Calculated properties

[r2SCAN+rVV10] Eu₂(C₄O₄)₂(C₂O₄)·4H₂O in P2₁/c: electron effective mass = 18.00 m_e
[r2SCAN+U+rVV10] RbCoAsCl₆ in C2: electron effective mass = 47.00 m_e
[r2SCAN+U+rVV10] Fr₂MnBr₅ in I4mm: electron effective mass = 3.00 m_e
[r2SCAN] Ra2PrBiO6 in R-3: electron effective mass = 0.44 m_e